Within EAM (force field), the (110) surface of Pt8Pd (I4/mmm) (5.9 Å film) is found to have a specific surface energy of 2.3 J m-2. The (110) surface of CaLaZnIn (F-43m) (10.7 Å film) was studied in PET-OMAD-S (machine-learned potential), where its specific surface energy equals 0.7 J m-2. Within DFT-PBEsol, the (100) facet of O8TiVW2 (Imm2) (thickness t = 10.1 Å) is found to have a specific surface energy of 0.9 J m-2. Within DFT-r2SCAN, the (100) facet of ThCr2Si2-type Ir2Si2Tb (thickness t = 8.1 Å) (remark: doubtful: it includes the strain energy of another functional's geometry) is found to have a specific surface energy of 2.2 J m-2. The (11-20) facet of AlGa4N2P3 (R3m) (thickness t = 5.4 Å) was studied in DFT-r2SCAN, where its specific surface energy equals 0.8 J m-2. The (11-20) surface of KAcSeTe (R3m) (4.6 Å film) was studied in DFT-PBEsol, where its specific surface energy equals 0.5 J m-2. Within DFT-HSE06, the (100) facet of Pd8Ta (I4/mmm) (thickness t = 12.4 Å) (remark: doubtful: it includes the strain energy of another functional's geometry) is found to have a specific surface energy of 1.8 J m-2. Within DFT-HSE06, the (010) facet of BCoNi (Fdd2) (thickness t = 4.6 Å) (remark: doubtful: it includes the strain energy of another functional's geometry) is found to have a specific surface energy of 1.6 J m-2. Within SevenNet-0 (machine-learned potential), the (100) surface of Ga5PAs2Sb2 (I-4m2) (4.1 Å film) is found to have a specific surface energy of 0.4 J m-2. Within r2SCAN+rVV10, the (010) facet of AgBa2Cu (P21/m) (thickness t = 6.9 Å) is found to have a specific surface energy of 0.6 J m-2. The (100) facet of CCa2GaNi2 (Immm) (thickness t = 4.0 Å) was studied in DFT-r2SCAN, where its specific surface energy equals 1.3 J m-2. Within SevenNet-l3i5 (machine-learned potential), the (100) surface of Fe6Ga2Al (C2/m) (5.9 Å film) is found to have a specific surface energy of 1.9 J m-2. Within DFT-PBEsol, the (001) surface of Sr3Au4Cu2 (C2/m) (8.4 Å film) is found to have a specific surface energy of 0.6 J m-2. The (010) facet of Ga2S3 (Cm) (thickness t = 5.5 Å) was studied in HSEsol (remark: doubtful: it includes the strain energy of another functional's geometry), where its specific surface energy equals 0.5 J m-2. Within DFT-HSE06, the (101) surface of CaIr2Zn4 (I4/mmm) (12.3 Å film) (remark: doubtful: it includes the strain energy of another functional's geometry) is found to have a specific surface energy of 1.4 J m-2. The (001) facet of rock-salt SY (thickness t = 8.2 Å) was studied in DFT-r2SCAN, where its specific surface energy equals 0.6 J m-2. Within SevenNet-0 (machine-learned potential), the (110) facet of NiZn3Zr4 (P4/mmm) (thickness t = 9.2 Å) is found to have a specific surface energy of 1.4 J m-2. Within DFT-r2SCAN, the (110) surface of VNi2Al (P4/mmm) (9.3 Å film) (remark: doubtful: it includes the strain energy of another functional's geometry) is found to have a specific surface energy of 2.2 J m-2. The (010) facet of SnTa5 (Cmmm) (thickness t = 6.8 Å) was studied in MS-B86bl (remark: doubtful: it includes the strain energy of another functional's geometry), where its specific surface energy equals 3.2 J m-2. The (100) facet of Hf3Sb (I-4) (thickness t = 11.1 Å) was studied in TM (remark: doubtful: it includes the strain energy of another functional's geometry), where its specific surface energy equals 2.0 J m-2. The (101) facet of Cu4PdY5 (P4/mmm) (thickness t = 10.1 Å) was studied in SOGGA (remark: doubtful: it includes the strain energy of another functional's geometry), where its specific surface energy equals 1.5 J m-2. Within mBEEF, the (110) surface of Ta2CN (Cmc21) (12.4 Å film) (remark: doubtful: it includes the strain energy of another functional's geometry) is found to have a specific surface energy of 2.6 J m-2. The (110) facet of Ni2Si4Zr3 (C2/m) (thickness t = 10.8 Å) was studied in DFT (LDA) (remark: doubtful: it includes the strain energy of another functional's geometry), where its specific surface energy equals 2.3 J m-2. Within DFT-HSE06, the (010) facet of AlAu2 (Cmc21) (thickness t = 13.3 Å) (remark: doubtful: it includes the strain energy of another functional's geometry) is found to have a specific surface energy of 1.2 J m-2.